Computed values

A neutral O vacancy in Ni3VW2O12 in P2/c was studied in r²SCAN, where its change in total supercell magnetisation on introducing a vacancy equals 1.94 μ_B.

Within r²SCAN, a neutral Zn vacancy in Hf4Au2Zn in I4/mmm is found to have a change in total supercell magnetisation on introducing a vacancy of 0.00 μ_B.

The neutral O vacancy (V_O) in Ni4Cu3NdO12 in Im-3 was studied in r²SCAN (remark: 4f moments left out), where its change in total supercell magnetisation on introducing a vacancy equals 0.00 μ_B.

A neutral Co vacancy in Nb10Co2Pt3 in Pnnm was studied in r²SCAN, where its change in total supercell magnetisation on introducing a vacancy equals 1.05 μ_B.

Within r²SCAN, the neutral Fe vacancy (V_Fe) in FeYGe2 in P2_1/m is found to have a change in total supercell magnetisation on introducing a vacancy of 2.13 μ_B.

Within r²SCAN, the neutral O vacancy (V_O) in TaSnAlO6 in P4_2nm is found to have a change in total supercell magnetisation on introducing a vacancy of 0.00 μ_B.

Within r²SCAN, the neutral O vacancy (V_O) in Ta4Cu2NaO12 in Immm is found to have a change in total supercell magnetisation on introducing a vacancy of -2 μ_B.

The neutral O vacancy (V_O) in Cd4Ag15O20 in R3 was studied in r²SCAN, where its change in total supercell magnetisation on introducing a vacancy equals 0.00 μ_B.